At the r²SCAN level, a (101)-oriented Cr3Al4 surface in I4/mmm (Al termination above Cr and Al) shows a surface energy per unit area of 1.84 J m-2. According to r²SCAN, a (100)-oriented ScNb2Al4 surface in I4/mmm (2 Al termination above ScNb2) has a surface energy per unit area of 2.01 J m-2. According to r²SCAN, a (111)-oriented Th3Tl5 surface in Cmcm (Th termination above Th and 3 Tl) has a surface energy per unit area of 0.92 J m-2. According to r2SCAN+rVV10, a (20-1)-oriented La6Ir2Te3Se surface in C2/m (half a plane of Te termination above Te and 3 La) has a surface energy per unit area of 1.02 J m-2. At the r²SCAN level, a (001)-oriented DyAuAl surface in Pnma (Dy termination above Au) shows a surface energy per unit area of 1.53 J m-2. At the r²SCAN level, a (110)-oriented ScFe2Si2 surface in Pbcm (Si termination above Fe) shows a surface energy per unit area of 2.30 J m-2. According to r2SCAN+rVV10, a (101)-oriented Bi2OS2 surface in P4/nmm (BiS termination above O) has a surface energy per unit area of 0.76 J m-2. At the r2SCAN+rVV10 level, the (001) surface of Mg(NH3)(H5BN)2 in P21/c (ending in N (out of NH) over half a plane of H, H (out of NH) and HB) shows a surface energy per unit area of 0.45 J m-2. According to r²SCAN, a (010)-oriented Sc5SbSe5 surface in C2/m (Sc5SbSe5 termination above Sc5SbSe5) has a surface energy per unit area of 0.41 J m-2. According to r2SCAN+rVV10, the (100) surface of CdC12N2H10Br2 in P-1 (ending in Br over H) has a surface energy per unit area of 0.23 J m-2. At the r²SCAN level, the (110) surface of Mg2PN3 in Cmc21 (ending in N over MgPN) shows a surface energy per unit area of 1.87 J m-2. According to r²SCAN, the (110) surface of EuPdGa3 in Cmcm (ending in Ga over 2 Ga) has a surface energy per unit area of 1.03 J m-2. At the r2SCAN+U level, the (10-12) surface of Ba2CrNbO6 in P63/mmc (ending in half a plane of O over Nb) shows a surface energy per unit area of 1.51 J m-2. According to r²SCAN, the (100) surface of NiRh2Se4 in C2/m (ending in half a plane of Ni over 2 Se) has a surface energy per unit area of 0.52 J m-2. According to r²SCAN, a (100)-oriented La2Ti2SiO9 surface in C2/m (O termination above La) has a surface energy per unit area of 1.15 J m-2. According to r2SCAN+rVV10, a (10-2)-oriented Sb3AsSe6 surface in P21/m (Se termination above Se and SbAsSe3) has a surface energy per unit area of 0.19 J m-2. According to r²SCAN, the (010) surface of CuSi2P3 in Imm2 (ending in SiP over CuP) has a surface energy per unit area of 1.08 J m-2. According to r2SCAN+rVV10, a (110)-oriented BeSnSb2 surface in I-42d (Sb termination above BeSn) has a surface energy per unit area of 0.81 J m-2. At the r²SCAN level, a (101)-oriented NbVO5 surface in P4/nmm (O termination above O and O) shows a surface energy per unit area of 0.62 J m-2. According to r2SCAN+rVV10, a (001)-oriented Ba5CrN5 surface in C2/m (Ba termination above N) has a surface energy per unit area of 0.37 J m-2. At the r²SCAN level, a (10-10)-oriented 6H-zinc selenide surface (ZnSe termination above ZnSe) shows a surface energy per unit area of 0.72 J m-2. Experiment gives ZnSe (F-43m) a surface energy of 0.6 J/m² ((110) face, fracture energy, fracture experiments). According to r²SCAN, a (0001)-oriented Rh6Sn4B surface in P63/mmc (half a plane of Sn termination above 3 Rh) has a surface energy per unit area of 1.46 J m-2. At the r²SCAN level, a (0001)-oriented Ca9Sn3O2 surface in P-3m1 (Ca3Sn termination above O, Ca3Sn and O) shows a surface energy per unit area of 0.94 J m-2. According to r²SCAN, the (201) surface of Ba2CuSi2O7 in P-421m (ending in O (out of SiO) over half a plane of O, half a plane of O, SiO, Si (out of SiO) and 2 Ba) has a surface energy per unit area of 0.80 J m-2.